When a free pair of neutral boron and nitrogen atoms (zero of energy at infinitely separated atoms, lowest electronic state obtained) is calculated with scalar-relativistic Hartree-Fock (remark: not checked against measurements), the interatomic potential at 0.6 Å is 68.89 eV, the interatomic potential at 0.7 Å is 37.58 eV, the interatomic potential at 0.8 Å is 18.74 eV, the interatomic potential at 0.9 Å is 7.983 eV, the interatomic potential at 1 Å is 2.199 eV and the interatomic potential at 1.1 Å is -0.556 eV.
When a free pair of neutral phosphorus and argon atoms (zero of energy at infinitely separated atoms, lowest electronic state obtained) is calculated with scalar-relativistic CCSD(T) (remark: not checked against measurements), the interatomic potential at 2.8 Å is 0.358 eV, the interatomic potential at 3 Å is 0.176 eV, the interatomic potential at 3.25 Å is 0.062 eV and the interatomic potential at 3.5 Å is 0.013 eV.